Calculated properties

crystal, case, functional, remark, "log10 of the rate constant of crossing the barrier in s⁻¹ (from the adsorbed state, 100 °C)", "log10 of the rate constant of crossing the barrier in s⁻¹ (from the adsorbed state, 200 °C)", "log10 of the rate constant of crossing the barrier in s⁻¹ (from the adsorbed state, 300 °C)", "log10 of the rate constant of crossing the barrier in s⁻¹ (from the adsorbed state, 400 °C)"
"SiO2(101) (α-cristobalite, 4.9 single silanols/nm²)", "reaction O-H* + LaCp3 → O-La(C5H5)2* + CpH (first ligand exchange), in-plane supercell area of 1.63 nm²", transition-state theory on rev-vdW-DF2//r2SCAN+rVV10, r2SCAN+rVV10 missed its lab check on barriers; the products lie above the transition state, 5.7, 7.1, 8.0, 8.7